First-principles data

RbEuBr3 [Cmcm]; PBE+U; E_form -2.30 eV per atom
hexagonal indium aluminum nitride (In2AlN3) [P6_3mc]; GGA-PBEsol; E_form -0.56 eV per atom